Simulation summary

[hybrid DFT (HSE06)] InGaZnO4 (space group P2/m), Li on Zn's site, an ordered alloy: (+/0) level relative to the valence band maximum = 0.19 eV, (+/0) level's depth below the conduction band minimum = 2.79 eV, (0/−) level relative to the valence band maximum = 0.60 eV, (0/−) level's depth below the conduction band minimum = 2.39 eV
[r2SCAN with HSE06 band edges] delafossite CuScO₂ (space group No. 166), Cuᵢ center: (+/0) level relative to the valence band maximum = 2.62 eV, (+/0) level's depth below the conduction band minimum = 0.97 eV, (0/−) level relative to the valence band maximum = 2.93 eV, (0/−) level's depth below the conduction band minimum = 0.67 eV